Computed values

1. zinc-blende SnGe, (100) face: RPBE surface energy per unit area 0.56 J m-2
2. Ag8PdIn7Te8Se8 (space group C2), (22-1) surface: r2SCAN+rVV10 surface energy per unit area 0.41 J m-2
3. monoclinic Sn2Cd2SbP3 (space group C2), (11-1) face: r2SCAN+rVV10 surface energy per unit area 0.72 J m-2
4. hexagonal La3BaSe4 (space group P6_3/mmc), (10-13) face: r2SCAN+rVV10 surface energy per unit area 0.88 J m-2